Computed values

(100) silicon with a 2×1 dimer reconstruction and every dimer atom singly F-terminated, etch step F2(g) → F (on a further Si) + F (on the site's neighbour Si and the site's own Sn), with the surface's Si-Sn (the named bond) parted (the first reaction of F2 near the Sn-Si back bond of (*Si)2SnF2; once the site has reacted with 1 F2; Sn in place of the reacting Si atom), simulation cell of 1.18 nm²; HSE06-D3(BJ)//r²SCAN+rVV10 (remark: its k-points omit Γ, so the gap may be too wide); calculated electronic band gap of the thin slab prior to the step, with surface states included 1.85 eV; highest occupied level of the slab relative to the vacuum level before reaction -7.30 eV; E_LUMO − E_vac of the slab before reaction -5.45 eV; calculated band gap of the thin slab with adsorbed products, including surface states 1.81 eV
α-quartz SiO2(0001) with 9.7 F per nm², etch step (*O)2SiF2 + FNO(g) → (*O)SiF3 + *ONO (FNO breaking the Si-O back bond), 1.44 nm² cell; r²SCAN+rVV10 (remark: one edge is a state of the slab's back); calculated electronic band gap of the thin slab prior to the step, with surface states included 6.57 eV; calculated band gap of the thin slab with adsorbed products, including surface states 3.47 eV
amorphous Si₃N₄ surface bearing 4.3 fluorine atoms and 4.3 NH groups per square nanometer, etch step (*N)SiF3 + H2O(g) → *NH + SiF3(OH)(g) (H2O breaking the last Si-N back bond; once the site has reacted with 2 HF), Si center with bond distances of 1.57, 1.57 and 1.58 Å to F and 1.68 Å to N before reaction, 1.68 Å bond cleaved, 1.16 nm² simulation cell; HSE06-D3(BJ)//r²SCAN+rVV10 (remark: one patch of a glass that a learned potential made; one site of one small amorphous model; the reference surface relaxed to a lower form; the surface is metastable, as it has a lower form); calculated electronic band gap of the thin slab prior to the step, with surface states included 5.09 eV; highest occupied level of the slab relative to the vacuum level before reaction -7.08 eV; E_LUMO − E_vac of the slab before reaction -1.99 eV